Computed values

| Compound | Symmetry | Theory | Result |
|---|---|---|---|
| InCuSc | P-62m | DFT-r2SCAN | ε2^inter(0.5 eV) 16; ε2^inter(0.75 eV) 34; ε2^inter(1 eV) 48; ε2^inter(1.25 eV) 43; ε2^inter(1.5 eV) 25; ε2^inter(2 eV) 21 |
| SnCaS2F | P4/nmm | r²SCAN+rVV10 | ε2^inter(0.5 eV) 0.00; ε2^inter(0.75 eV) 0.00; ε2^inter(1 eV) 0.01; ε2^inter(1.25 eV) 0.15; ε2^inter(1.5 eV) 0.30; ε2^inter(2 eV) 1.6 |
| MgPd2Al | Fm-3m | DFT-r2SCAN | ε2^inter(3 eV) 4.9; ε2^inter(5 eV) 5.9 |
| Sn3CoMg | C2/m | DFT-r2SCAN | ε2^inter(0.5 eV) 67; ε2^inter(0.75 eV) 48; ε2^inter(1 eV) 41; ε2^inter(1.25 eV) 33; ε2^inter(1.5 eV) 31; ε2^inter(2 eV) 31 |
| Al2Pd8Ti | Immm | DFT-r2SCAN | ε2^inter(3 eV) 15; ε2^inter(5 eV) 5.4 |
| SnZn3Y4 | R-3m | DFT-r2SCAN | ε2^inter(0.5 eV) 29; ε2^inter(0.75 eV) 23; ε2^inter(1 eV) 17; ε2^inter(1.25 eV) 27; ε2^inter(1.5 eV) 26; ε2^inter(2 eV) 24 |
| Pd14ZnBi | P4/mmm | DFT-r2SCAN | ε2^inter(3 eV) 11; ε2^inter(5 eV) 5.6 |
| Al2YLa2 | Immm | DFT-r2SCAN | ε2^inter(3 eV) 12; ε2^inter(5 eV) 6.0 |
| Al2AuPd2 | P4/mbm | DFT-r2SCAN | ε2^inter(3 eV) 12; ε2^inter(5 eV) 5.2 |
| Bi2YF11 | Ibam | DFT-r2SCAN | ε2^inter(0.5 eV) 16; ε2^inter(0.75 eV) 12; ε2^inter(1 eV) 6.8; ε2^inter(1.25 eV) 1.0; ε2^inter(1.5 eV) 0.23; ε2^inter(2 eV) 0.04 |
| MoTi2Mg | P4/mmm | DFT-r2SCAN | ε2^inter(3 eV) 23; ε2^inter(5 eV) 7.9 |
| Cu5MgSc4 | P4/mmm | DFT-r2SCAN | ε2^inter(0.5 eV) 76; ε2^inter(0.75 eV) 30; ε2^inter(1 eV) 17; ε2^inter(1.25 eV) 11; ε2^inter(1.5 eV) 9.6; ε2^inter(2 eV) 8.8 |